Pd6SiTe2 in P-62m by PBEsol => bulk modulus K 136 GPa
Ti3C2S2 in R-3m by r2SCAN => bulk modulus K 70 GPa
Nb2CuZn2Al in C2/m by r2SCAN => bulk modulus K 163 GPa
Mo2O3 (molybdenum sesquioxide) in Pbcn by r2SCAN+U => bulk modulus K 210 GPa
Cu2CaO4 in P4/mnc by r2SCAN => bulk modulus K 77 GPa
ZnRh2Fe in Fm-3m by r2SCAN => bulk modulus K 210 GPa
In12Pd8IrRhLi10 in F-43m by r2SCAN+rVV10 => bulk modulus K 92 GPa
TaTi6AuSr16O32 in P4/mmm by r2SCAN => bulk modulus K 135 GPa
Cs2BeI4 in P21/m by r2SCAN+rVV10 => bulk modulus K 11 GPa
LaNi9Ge2 in I41/amd by r2SCAN => bulk modulus K 170 GPa
La2IrSi3 in C2221 by r2SCAN+rVV10 => bulk modulus K 108 GPa
CrVP in Pnma by r2SCAN+rVV10 => bulk modulus K 185 GPa
Zr3Si4Se in I-4m2 by r2SCAN => bulk modulus K 125 GPa
Bi3Ni in Pnma by r2SCAN => bulk modulus K 22 GPa
ordered In0.5Al1.5Te3 in P31 by r2SCAN => bulk modulus K 25 GPa
pyrite-type rhodium diselenide by r2SCAN => bulk modulus K 123 GPa